Compound; Symmetry; System; Method; Remark; V/N [Å³/atom]
W3Si2; #127; -2% biaxial strain in the (001) plane; r2SCAN; -; 14.1
CaP2GeO6; #148; -; PBEsol; doubtful: the cell's symmetry or starting geometry may have kept it from a lower structure; 13.4
Ca2Ir4ZnSi3; #115; -; PBEsol; -; 16.7
CuSbSn; R-3m; -; PBEsol; -; 22.4